Formula  System  Theory  Effective coordination number (ECN) of Ga  Average bond length of Ga [angstrom]  Effective coordination number (ECN) of Zn  Average bond length of Zn [angstrom]  Effective coordination number (ECN) of Si  Average bond length of Si [angstrom]
layered hexagonal phase of GaN containing zinc at 16.7% and silicon at 16.7% of the cation sites, constrained to stay flat  pinned to the wurtzite polymorph's (0001) surface mesh, biaxial in-plane strain of +2%, cation disorder from a single Ga32Zn8Si8N48 SQS  r2SCAN+rVV10  3.3  1.891  3.3  1.960  3.5  1.757